Computed values

Q: What does DFT-PBEsol give for Sc9AlIn2N12 [C2/m] (remark: doubtful)?
A: The effective mass of electrons is 0.38 mₑ.

Task: estimate the DFT-PBE result for a neutral Si vacancy in GeSiO4 [C2] (36-atom cell).
Answer: net spin magnetization integrated over the cell 2 μ_B and largest single-site spin moment (m_max) 0.824 μ_B